First-principles data

With r2SCAN+rVV10, we obtain for the band of the rock of CH2 bonded to two C (the lower in wavenumber of 2 such; one mode per cell) at the reacting site after the step Ru(chd)(CO)3 → Ru(chd)(CO)2* + CO (chd = 1,3-cyclohexadiene) on α-cristobalite SiO2(101) with a single-silanol density of 4.9 nm⁻² (1.6 nm² cell) (remark: not checked against measurements; the product may have lower forms) a per-cell infrared absorption intensity for light polarized normal to the surface of 1.1 km/mol.